Computed values

CsTlO₂ [R-3m] by HSE06 → computed energy band gap 2.14 eV
Y₇GaTa₂₄N₄₈ [Cm] by r2SCANh → computed energy band gap 1.41 eV
Mg₁₄HgFeSi₈O₃₂ [P-1] by r2SCANh → computed energy band gap 2.55 eV
MgGa2SiN4 [I-42m] by HSE06 → computed energy band gap 4.05 eV